ωB97M-V//r²SCAN+rVV10 predicts that the reaction O-H* + Hf(NEtMe)4 → O-Hf(NEtMe)3* + HNEtMe (Hf(NEtMe)4 = tetrakis(ethylmethylamido)hafnium) on surface-hydroxylated (1̄11)-oriented monoclinic HfO₂ carrying 2.3 terminally bound and 2.3 bridged OH per nm² (in-plane cell area 1.31 nm²) (remark: not checked against measurements) has a ΔE_rxn (separated reactants → adsorbed products) of -3.59 eV, an energy of the separated products relative to the separated reactants of -2.93 eV, an overall energy change from isolated reactants to isolated products (with annealing of the surface) of -3.21 eV and a by-product desorption energy of 0.66 eV.